DFT results

the Σ5 (210)[001] symmetric tilt grain boundary in bcc W by DFT (r2SCAN) => maximum interstitial hole radius (hole center to nearest nucleus) 2.09 angstrom
Ga2O3 with an amorphous structure, O atom (neighbours Ga at 1.80 Å (which has 4 O), Ga at 1.81 Å (5 O), Ga at 1.89 Å (4 O); 2.72 Å from the defect) at an O vacancy (charge +1; the missing O was bonded to 3 Ga; nearest metals Ga at 1.7 Å, Ga at 1.9 Å, Ga at 2.4 Å, Ga at 3.3 Å and Ga at 3.6 Å) by DFT (r2SCAN) (remark: not checked against measurements; a learned potential made the glass; this form is never the stable one in HSE06) => one-third of the trace of the ¹⁷O hyperfine tensor -63.9 MHz, ¹⁷O hyperfine coupling Axx (smallest-magnitude principal value) -56.3 MHz, intermediate-magnitude ¹⁷O A-tensor principal component -56.3 MHz, largest-magnitude principal component of the oxygen-17 hyperfine interaction -79.0 MHz
AlF(NH2)⁺ + NH2⁻ channel in the electron-impact ion-pair dissociation of gas-phase AlF(NH2)2 by r2SCAN-D4//ωB97X-D3(BJ) (remark: not checked against measurements) => thermodynamic energy threshold E_thr at 0 K 11.54 eV
c-diindium trioxide, substitutional Ca impurity at the In site, charge +1, spin 1, on the In site with 6 O at a mean 2.18 Å, about Ci symmetry, nucleus: In with 6 O at 2.12 to 2.32 Å, 4.81 Å from the atom with the most spin, mean of 2 alike by r2SCAN on HSE06 geometries (remark: a lower, rearranged state exists; the isotropic part lacks core polarization) => isotropic hyperfine coupling constant a_iso for ¹¹⁵In -41.5 MHz, b(¹¹⁵In) (A∥ = a + 2b) 0.95 MHz
gas-phase dissociation Ti(NH2)(NMe2)2⁻ → Ti(NH2)(NMe2) + NMe2⁻ by ωB97M-V//ωB97X-D3(BJ) (remark: not checked against measurements; a ground state's spin is unsure; a structure keeps a stray imaginary mode; the ion is at best metastable) => energy change on dissociation at 0 K 3.04 eV
bare Cu(111) surface, Si atom (in C3H9Si; bonded to 3 C, and to 2 Cu of the surface) of the adsorbed product of the step SiMe3(NMe2) → SiMe3* + NMe2*, θ = 1.14 nm⁻² by r2SCAN ΔSCF on r2SCAN+rVV10 geometries (remark: not checked against measurements; the product may have lower forms) => core-level Si 2p3/2 binding-energy shift (relative to Si bonded to N and 3 C in gaseous SiMe3(NMe2), after adding the adsorbate-free surface's work function) -1.48 eV, initial-state part of the Si 2p3/2 shift (relative to Si bonded to N and 3 C in gaseous SiMe3(NMe2), after adding the adsorbate-free surface's work function) 1.29 eV, final-state (screening) part of the Si 2p3/2 shift (relative to Si bonded to N and 3 C in gaseous SiMe3(NMe2), after adding the adsorbate-free surface's work function) -2.77 eV
amorphous InGaZnO4 (cooled at 270 K/ps), O atom (bonded to 1 In and 2 Ga; 3.78 Å from the defect) at an O vacancy (charge 0; the missing O was bonded to 1 In and 2 Zn; nearest metals Zn at 1.4 Å, In at 1.7 Å, Zn at 1.8 Å, In at 3.2 Å and Zn at 3.5 Å) by DFT (r2SCAN) (remark: not checked against measurements; a learned potential made the glass; the structure isn't a minimum in HSE06; with the core hole its sign may differ) => O 1s XPS binding energy shift (initial-state approximation) referenced to the mean of all O sites in the defect-free film -0.14 eV, initial-state O 1s core-level binding energy shift relative to the same atom in the defect-free structure 0.02 eV
a Si dangling bond (backed by two O and one Si) near the interface of SiO2 on Si(110), 1.4 Å into the amorphous SiO2 from interface 1, total charge 0, reaction: Si-H → bare Si + H on a nearby anion by HISS + transition-state theory with a kT/h prefactor (remark: one path at one site in one model; the same calculation in HSE06 missed its lab check) => log10 kf (kf in s⁻¹, ZPE-corrected) at 125 °C -33.5, log10 kf (kf in s⁻¹, ZPE-corrected) at 400 °C -14.3, log10 of the ZPE-corrected reverse rate constant in s⁻¹ at 125 °C 2.3, log10 of the ZPE-corrected reverse rate constant in s⁻¹ at 400 °C 6.9
a-Si3N4 (NH2 areal density = 4.3 nm⁻², NH areal density = 4.3 nm⁻²), etch step (*N)2SiF2 + H2O(g) → (*N)SiF2(OH) + *NH (H2O breaking the Si-N back bond; once the site has reacted with 1 HF; the site also has a dative bond to *NH), at the Si that starts bonded to F at 1.64, F at 1.68, N at 1.86, N at 1.96 and N at 1.97 Å, whose 1.96 Å bond breaks, 1.16 nm² cell by r2SCAN+rVV10 (remark: not checked against measurements; its edge-sharing tetrahedra may be unusually reactive; one patch of a glass that a learned potential made; one site of one small amorphous model; other bonds change too; the surface is metastable, as it has a lower form) => relative energy of the product (separated reactants = 0) -1.48 eV
TiN(001)–amorphous Ta2O5–TiN(001) junction, model's 25 Ti atoms bonded to five N and one O in the electrode in a stack by PBEsol on r2SCAN geometries (remark: atoms' shifts narrowly missed their lab check; one small model of the interface) => mean initial-state Ti 2p binding energy shift relative to the electrode-interior average 0.14 eV, minimum initial-state contribution to the Ti 2p binding-energy shift, measured from the mean line inside the electrode -0.16 eV, upper end of the range of initial-state Ti 2p XPS shifts relative to the mean line within the electrode 0.42 eV
substitutional aluminum at the Hf site in the 180° polarization domain wall lying on (010) in Pca2_1 Hf0.5Zr0.5O2, tetragonal distortion pattern retained, polar layers in registry, alternating (001) cation planes, q = -1, defect at fractional coordinates (0, 0, 0) of the nonpolar parent, 53 Å² of wall per defect by r2SCAN+rVV10 (remark: not checked against measurements; uncorrected for its images' field, which can attract the wall) => unsigned energy difference of the defect between the two domains 0.000 eV
amorphous Al2O3 with 7.2 OH per nm², reaction O-[C4H12NSi]* + Mo(NMe2)4 → O-Mo(NMe2)3* + [C4H12NSi]NMe2 (Mo(NMe2)4 = tetrakis(dimethylamido)molybdenum) at a full inhibitor layer of bis(dimethylamino)dimethylsilane (bound by SiMe2(NMe2)2 + H* → SiC4H12N* + C2H7N; 1.8 per nm²), less one molecule per cell,, 1.11 nm² cell by optB88-vdW//r2SCAN+rVV10 (remark: not checked against measurements; from a constrained structure, not a true saddle; its electronic state is in doubt; one patch of a glass that a learned potential made; the slab has a lower form; the true top may be higher) => surface reaction barrier starting from the adsorbed state 2.65 eV